We ran optB88-vdW//r2SCAN+rVV10 on the reaction H2 → H* + H* on bare Ru(0001) surface (lateral cell area: 1.01 nm²) (remark: not checked against measurements) and found that its reaction energy with the products still adsorbed, referenced to the separated reactants is -1.04 eV. When the reaction HexSH → C6H13S* + H* (by S-H scission, opening one of the surface's Si-O bonds; HexSH = hexanethiol) on a-SiO2 with a surface OH coverage of 4.1 per nm² (lateral cell area: 1.45 nm²) is calculated with HSE06-D3(BJ)//r2SCAN+rVV10 (remark: not checked against measurements; one patch of a glass that a learned potential made; the slab has a lower form), the reaction energy with the products still adsorbed, referenced to the separated reactants is -0.36 eV. We ran HSE06-D3(BJ)//r2SCAN+rVV10 on the reaction Cl* + H* → HCl(g) (recombinative desorption) at the two atoms of one dimer (Si-Cl and Ge-H) on otherwise hydrogen-covered silicon (001)-(2×1) surface (2.36 nm² slab cell) (remark: not checked against measurements) and found that its reaction energy ΔE_r to the isolated products is 2.66 eV. We ran r2SCAN+rVV10//rev-vdW-DF2 on the reaction cyclo[C(CH2CH3)(Si)CHCHCHCH]* → (EtCp)* + Si* on Si-terminated IrSi(011) (axes b < a < c) (remark: not checked against measurements) and found that its surface reaction energy ΔE, each adsorbate in its own cell is -0.22 eV. When the dissociation of SiH3Cl* into SiH2Cl* and H* on the Si-terminated (112) surface of tetragonal MoSi2 precovered with 16.9 Si/nm² (simulation cell of 1.24 nm² in the surface plane) is calculated with RPBE//rev-vdW-DF2 (remark: not checked against measurements; the surface itself rearranges; the layer rearranges into a lower form than its reference; the layer has a lower arrangement that the search missed), the surface reaction energy ΔE, each adsorbate in its own cell is -1.35 eV. When splitting of COOH* into co-products CO* and OH* on the (110) face of tungsten is calculated with optB88-vdW//rev-vdW-DF2 (remark: not checked against measurements), the surface reaction energy ΔE, each adsorbate in its own cell is -1.10 eV. We ran RPBE//rev-vdW-DF2 on the reaction CHC* + O* → C2* + OH* on Rh(111) (remark: not checked against measurements) and found that its surface reaction energy ΔE, each adsorbate in its own cell is 0.89 eV. When the loss of one H atom from adsorbed CH2NH2 to the Al/Ir-terminated IrAl(110) surface, leaving CH2NH* and H* is calculated with RPBE//rev-vdW-DF2 (remark: not checked against measurements), the surface reaction energy ΔE, each adsorbate in its own cell is -0.05 eV. We ran RPBE//rev-vdW-DF2 on the reaction MoCp(CO)2(NO)* + O* → Mo(CO)2(NO)* + cyclo[CH(O)CHCHCHCH]* on Mo(321) (remark: this method puts whole depositions too far uphill) and found that its surface reaction energy ΔE, each adsorbate in its own cell is 1.22 eV. When the reaction O-H* + Ru(dmpd)2 → O-Ru(dmpd)* + Hdmpd (Ru(dmpd)2 = bis(2,4-dimethylpentadienyl)ruthenium) on hydroxylated m-ZrO2(-111) with 4.5 bridging OH/nm² (lateral cell area: 1.33 nm²) is calculated with ωB97M-V//r2SCAN+rVV10 (remark: not checked against measurements), the reaction energy with the products still adsorbed, referenced to the separated reactants is -0.52 eV, the reaction energy between isolated reactants and isolated products is 0.96 eV, the reaction energy from the separated reactants to the separated products, with the surface annealed is 0.04 eV and the product desorption energy is 1.48 eV. We ran rev-vdW-DF2 on r2SCAN+rVV10 geometries on the reaction P=O + HF → P(F)-OH of one molecule with one P=O bond in borophosphosilicate glass with a 3:2:14 molar ratio of boron to phosphorus to silicon (model composition Si28B6P4O75) (at one 1.45 Å bond picked as typical, with the attacked P bonded to O at 1.45, O at 1.57, O at 1.57 and O at 1.58 Å, and the double bond's O to P at 1.45 Å, the 1st of 2 such) (remark: the same calculation in r2SCAN+rVV10 missed its lab check on reaction energies; the glass is a bond-switching model) and found that its reaction energy relative to the gas-phase molecule and the pristine glass (negative = exothermic) is -0.15 eV. When the reaction Si-O + HBr → Si-Br + H-O of one molecule with one Si-O bond in porous organosilicate glass (SiCOH) with two methyl groups to three Si (modelled as Si27C18O45H54) (lowest found in a search over such bonds) is calculated with r2SCAN on r2SCAN+rVV10 geometries (remark: the same calculation in r2SCAN+rVV10 missed its lab check on reaction energies; the glass is a bond-switching model), the reaction energy relative to the gas-phase molecule and the pristine glass (negative = exothermic) is -0.01 eV. We ran ωB97M-V//r2SCAN+rVV10 on the reaction Hf(NMe2)4 → HfC8H24N4(H)* (in which the surface's O-H bond parts, with what it took from the surface in brackets; Hf(NMe2)4 = tetrakis(dimethylamido)hafnium) at a full inhibitor layer of hexanethiol (bound by HexSH + OH* → C6H13S* + H2O; 4.2 per nm²), less one molecule per cell, on a-HfO2 with a surface OH coverage of 6.7 per nm² (lateral cell area: 1.19 nm²) (remark: not checked against measurements; one patch of a glass that a learned potential made; the reference layer relaxed to a lower form) and found that its reaction energy with the products still adsorbed, referenced to the separated reactants is -1.32 eV. When the reaction CH2CH* → CH2* + CH* on Si-terminated MnP-type RhSi(011) (axes b < a < c) is calculated with r2SCAN+rVV10//rev-vdW-DF2 (remark: not checked against measurements), the surface reaction energy ΔE, each adsorbate in its own cell is 0.85 eV. We ran r2SCAN+rVV10//rev-vdW-DF2 on the reaction Al(C2H5)* → Al* + C2H5* on Al-terminated γ-TiAl(110) (remark: this method puts whole depositions too far uphill; the slab's lower magnetic state isn't used) and found that its surface reaction energy ΔE, each adsorbate in its own cell is 1.23 eV. We ran optB88-vdW//rev-vdW-DF2 on the CuH(a) → Cu(a) + H(a) dissociation step on the Al-terminated (001) facet of θ-CuAl2 (remark: this method puts whole depositions too far uphill; the surface itself rearranges) and found that its surface reaction energy ΔE, each adsorbate in its own cell is 0.17 eV.